Pd5Cu5B2 (F-43m)
functional: r2SCAN
formation energy: -0.2 eV/atom

Re4Al3 (P4/nmm)
functional: r2SCAN
bulk modulus: 252 GPa

Cs3 F16 O2 P3 (No. 2), (1-10) facet
functional: r2SCAN+rVV10
surface energy: 0.2 J/m2

MgPb2Bi2 (P-3m1)
functional: r2SCAN
magnetic moment: 0.0 μB/atom

BaPbHf2S6 (Pmn21)
functional: HSEsol
calculated band gap: 1.8 eV

Ti3Ta2V4WO20 (Cmmm)
functional: r2SCAN+U
formation energy: -2.9 eV/atom

Y2Te3 (diyttrium tritelluride) (No. 71)
functional: r2SCANh
calculated band gap: 1.4 eV

BeGeN2 (P-4m2), (101) surface
functional: r2SCAN+rVV10
remark: may be polar
surface energy: 3.4 J/m2

Tc2 Y1 (No. 15)
functional: r2SCAN
magnetic moment: 0.0 μB/atom

O1 Pb1 Ra3 (No. 194)
functional: r2SCAN+rVV10
volume: 36 Å³/atom

Bi5 Nd3 Sc1 (No. 193)
functional: r2SCAN+rVV10
remark: 4f moments left out
magnetic moment: 0.0 μB/atom

ordered Rb0.5Na0.5MoO2 (No. 166), temperature: 300
functional: Boltzmann equation in PET-OMat, on a structure that the potential relaxed and DFT didn't
mean lattice thermal conductivity at 300 K by the Boltzmann equation in a learned potential: 10.31 W/(m K)
lattice thermal conductivity in its best direction at 300 K by the Boltzmann equation in a learned potential: 14.23 W/(m K)
lattice thermal conductivity in its worst direction at 300 K by the Boltzmann equation in a learned potential: 2.48 W/(m K)
ratio of the best direction's lattice thermal conductivity to the worst's at 300 K by the Boltzmann equation in a learned potential: 5.75
mean lattice thermal conductivity with one isotope of each element at 300 K by the Boltzmann equation in a learned potential: 10.78 W/(m K)
mean width of the phonons, as a share of their frequency, at 300 K by the Boltzmann equation in a learned potential: 1.93 %

NaHgCdInTe4 (I-4), temperature: 300
functional: Boltzmann equation in r2SCAN
mean lattice thermal conductivity at 300 K by the Boltzmann equation in r2SCAN: 0.62 W/(m K)
lattice thermal conductivity in its worst direction at 300 K by the Boltzmann equation in r2SCAN: 0.53 W/(m K)
ratio of the best direction's lattice thermal conductivity to the worst's at 300 K by the Boltzmann equation in r2SCAN: 1.26
mean width of the phonons, as a share of their frequency, at 300 K by the Boltzmann equation in r2SCAN: 4.51 %
share of the lattice thermal conductivity that is tunnelling between modes at 300 K by the Boltzmann equation in r2SCAN: 12.18 %

Cs1 Ge3 Hf4 O16 Rb3 (No. 1)
functional: r2SCANh
static dielectric constant: 9

N2 Na1 W1 (No. 166)
functional: r2SCAN
width of the hyperbolic range of photon energy: 1.07 eV
chroma C*: 3
lightness L*: 60
redness a*: -2
yellowness b*: -2
least plasma energy over polarisations: 1.14 eV

Mg1 O6 Ti1 W1 (No. 102)
functional: r2SCAN+U
volume: 11 Å³/atom

tetragonal scheelite BiVO4 (I41/a)
functional: DD-RSH-CAM with spin-orbit coupling
calculated band gap: 3.7 eV

F6 K5 Mn1 Nb1 O5 Zr1 (No. 113)
functional: r2SCAN+rVV10
calculated band gap: 1.6 eV

DyPaNi2B8 (I4/mmm), (111) surface, no spin
functional: r2SCAN
work function: 4.1 eV

Ca1 Pb3 S4 (No. 221), start: HSE06
functional: G₀W₀@HSE06 with spin-orbit coupling
margin of the class by G0W0: 0.62 eV
inversion energy by G0W0 (negative if inverted): 0.62 eV

PbHf3O8 (P2)
functional: G0W0 with spin-orbit coupling
calculated band gap: 4.4 eV

Pt5 Te6 (No. 163)
functional: r2SCAN+D4
density: 11.37 g/cm³
energy above competing phases: 167 meV/atom
states at Fermi level: 0.56 per eV per atom

Sc5SiS4 (I4/m)
functional: r2SCAN
density: 3.46 g/cm³
energy above competing phases: 2 meV/atom
cohesive energy: 5.53 eV/atom
states at Fermi level: 0.40 per eV per atom

Al1 Be1 N1 O3 Si1 (No. 29)
functional: HSE06
calculated least direct gap: 4.38 eV